Within DFT-PBEsol, Cu2InBSe4 [I-4] is found to have a volume of 20.1 Å³ per atom.

Within r2SCAN+rVV10, Ti3Zn2O [P4132] (remark: the magnetic order is undecided) is found to have a largest atomic moment of 0.30 μB, a magnetisation of 0.22 T, a size of the spin polarisation at Fermi level of 39 % and a lead of parallel spins over the best other order of 2 meV per magnetic atom.

VCoSi [Pnma] was studied in DFT (r2SCAN), where its shear modulus equals 122 GPa and its Young's modulus equals 302 GPa.

A (11-20)-oriented surface of LiGe3SbTe5 [R3m] was studied in HSE06, as a correction to r2SCAN+rVV10 (remark: a learned potential puts a cut that couldn't be used 0.14 J/m² lower), where its ionisation energy by HSE06 equals 4.96 eV and its electron affinity by HSE06 at the most stable face equals 3.94 eV.

A (21-31)-oriented surface of Hf6PtAl2 [P-62m] was studied in DFT (r2SCAN), where its surface energy equals 2.11 J/m².

L12 Pt3In [Pm-3m] was studied in r2SCAN+rVV10, where its shear modulus equals 73 GPa and its Young's modulus equals 198 GPa.

Sc2Ir3Al [P-3m1] was studied in DFT (r2SCAN), where its energy of formation equals -1.08 eV per atom.

Within the study of a defect in HSE06 (with r2SCAN+rVV10's lattice and size correction), Cr replacing vanadium in V2O5 [Pnma] is found to have a defect's donor level by HSE06, below the conduction-band bottom of 2.44 eV, a defect's acceptor level by HSE06, above the valence-band top of 3.03 eV and a defect's deepest level by HSE06, from the nearer band edge of 1.25 eV.